{"compound": "three-step thermal NiSi ALD (Ni(iPr-dad)2 → SiHCl3 → H2) on the (111) face of NiSi terminated by both Ni and Si", "system": "doses: 10 Pa for 2 s then 100 Pa for 10 s then 100 Pa for 10 s, with 5 s purges, iPr-dad: 1,4-diisopropyl-1,4-diazabutadiene", "method": "a mean-field microkinetic model on RPBE//rev-vdW-DF2 (worse than guessing on published processes)", "remark": "this model missed its lab check; growth from the precursor alone may be false; the model has no sink for the precursor's carbon, so any that stays limits growth; some by-products' volatility is assumed; no growth of NiSi; that may be false, as this functional puts deposition too far uphill", "net Ni GPC at 400 °C [atoms/nm²]": 0.00, "net Si GPC at 400 °C [atoms/nm²]": 0.00}
{"compound": "thermal ALD of Ni2Si on Ni-terminated δ-Ni2Si(100) (axes b < a < c) from NiCp2, then Si3H8", "system": "doses: 10 Pa for 2 s then 100 Pa for 10 s, with 5 s purges", "method": "a mean-field microkinetic model on optB88-vdW//rev-vdW-DF2 (worse than guessing on published processes)", "remark": "this model missed its lab check; the model has no sink for the precursor's carbon, so any that stays limits growth; saturation is unsure, as dense layers rebuild the surface; no growth of Ni2Si, with solid C favoured; that may be false, as this functional puts deposition too far uphill", "net Ni GPC at 300 °C [atoms/nm²]": 0.00, "net Si GPC at 300 °C [atoms/nm²]": 0.00, "net Ni GPC at 400 °C [atoms/nm²]": 0.00, "net Si GPC at 400 °C [atoms/nm²]": 0.00}